{"compound": "ZnCo2Ga", "space_group": "Fm-3m", "method": "HISS", "calculated E_gap [eV]": 0.00}